Computed values

PBEsol on HSE06 geometries run on wurtzite GaN (space group P63mc), Mn on Ga's site next to Sc on Ga's site, charge -1, spin 5/2, about Cs symmetry, nucleus: Ga with 4 N at 1.90 to 1.97 Å, 3.18 Å from the atom with the most spin, mean of 2 alike (remark: the isotropic part lacks core polarization) finished: isotropic ⁶⁹Ga hyperfine coupling a = 10.4 MHz, axial ⁶⁹Ga hyperfine coupling b (A∥ = a + 2b) = 0.65 MHz